{"compound": "W4Se5Te3", "space_group": "Cm", "system": "+5.4% shear strain between [100] and [010]", "method": "PBE+D3(BJ)", "remark": "doubtful", "hole mass (harmonic mean over directions) [m_e]": 1.102}